When a (100) slab of Zr₆In₂N in Fm3̄m, No. 225 is calculated with DFT-r2SCAN, the surface formation energy is 1.56 J/m².

When Ba₂HfS₄ in I4/mmm, No. 139 is calculated with r²SCAN+rVV10, the ΔE_f is -2.27 eV per atom.